| crystal | space group | theory | result |
|---|---|---|---|
| Sc4TiAu5 | P4/mmm | DFT (r2SCAN) | states at the Fermi level 0.61 per eV per atom |
| AlSrI | R3m, rhombohedral | r²SCAN+rVV10 | volume 36.0 Å³/atom |
| C8H10CuNS | R3, rhombohedral | r²SCAN+rVV10 | calculated band gap 2.29 eV |
| CrAgF4 | P21/c, monoclinic | r²SCAN+U | mean spins with what they induce (Cr) 3 μB |